r2SCAN+rVV10 gives cobalt(0001)/M′-fergusonite-structured yttrium tantalate (−111) (remark: this method failed a lab check: a work of adhesion's change between two substrates) a separation work of 1.20 J m⁻², an adhesion energy Wad (capped at twice the metal's surface energy) of 1.20 J m⁻² and a contact angle of 122 deg.
r2SCAN+rVV10 gives I4/mmm In(101) on R-3m PtCoO2(0001) an ideal work of separation (W_sep) of 4.33 J m⁻², a shortest interfacial contact distance of 2.54 Å and a contact potential difference Φ(In) − Φ(PtCoO2) of -1.29 eV.